Computed values

formula  space group  system  functional  remark  result
FeCoB  Amm2  -1.5% uniaxial strain parallel to [100]  DFT-PBE  -  longest distance from Fe to its first shell of neighbours 2.723 Å; mean transverse strain 0.496 %
FeCoNi  P2/m  +0.8% uniaxial strain parallel to [001]  DFT-PBE  -  longest distance from Fe to its first shell of neighbours 2.589 Å; mean transverse strain -0.181 %
MnFePt2Ni4  C2/m  +0.75% uniaxial strain along [001]  DFT-PBE  -  longest distance from Fe to its first shell of neighbours 2.658 Å; mean transverse strain -0.208 %
MnFe$_{2}$Pt  Pmm2  +2% isotropic strain within the (100) plane  DFT-PBE  -  longest distance from Fe to its first shell of neighbours 3.086 Å
Mn2FePtNi12  Pmmm  -2% biaxial strain in the (010) plane  DFT-PBEsol  -  longest distance from Fe to its first shell of neighbours 2.486 Å; strain normal to the (010) plane 2.257 %
WFe  Cmmm  +1% uniaxial strain along [001]  DFT-PBEsol  -  longest distance from Fe to its first shell of neighbours 3.115 Å; mean transverse strain -0.260 %
Mn$_{2}$Fe$_{3}$Co$_{3}$  Pmm2  +1.2% uniaxial strain parallel to [100]  DFT-PBEsol  doubtful  longest distance from Fe to its first shell of neighbours 2.462 Å; mean transverse strain -0.237 %
Fe$_{3}$Li$_{3}$Se$_{4}$  Cm  -1.5% isotropic strain within the (001) plane  DFT-PBEsol  -  longest distance from Fe to its first shell of neighbours 2.410 Å; strain normal to the (001) plane 2.215 %
barium iron niobate  Amm2  -1.5% isotropic strain within the (001) plane  DFT-PBE  -  longest distance from Fe to its first shell of neighbours 2.208 Å; strain normal to the (001) plane 0.666 %
Fe$_{3}$PtNi$_{2}$  C2/m  +2% isotropic strain within the (001) plane  DFT-PBE  -  longest distance from Fe to its first shell of neighbours 2.658 Å; strain normal to the (001) plane -2.035 %
AgFeF$_{4}$  Cmmm  -0.5% uniaxial strain parallel to [100]  DFT-PBEsol  -  longest distance from Fe to its first shell of neighbours 2.015 Å; mean transverse strain 0.170 %
FeCo$_{9}$  Amm2  -3% uniaxial strain parallel to [010]  DFT-PBE  -  longest distance from Fe to its first shell of neighbours 2.538 Å; mean transverse strain 0.957 %
MnFe$_{2}$Co$_{2}$Ni$_{7}$  Amm2  -3.6% isotropic strain within the (001) plane  DFT-PBEsol  -  longest distance from Fe to its first shell of neighbours 2.533 Å; strain normal to the (001) plane 2.586 %
Fe5Co3  C2/m  +1.2% biaxial strain in the (001) plane  DFT-PBEsol  -  longest distance from Fe to its first shell of neighbours 2.457 Å; strain normal to the (001) plane -0.901 %
Fe$_{4}$Co$_{3}$Pt  Cmmm  -  DFT-PBEsol  -  longest distance from Fe to its first shell of neighbours 2.895 Å
Fe$_{4}$Ni  Fmmm  +1% isotropic strain within the (001) plane  DFT-PBEsol  -  longest distance from Fe to its first shell of neighbours 2.437 Å; strain normal to the (001) plane -0.781 %